DFT results

Calculations on C2H2/H(1 ML, fcc)/Ru(0001) (0.99 intact molecules per nm²) with RPBE (remark: at best metastable, as a reacted form is lower in r2SCAN+rVV10; a bond of the surface opens) yield a shortest bond from adsorbate C to surface Ru of 2.07 Å.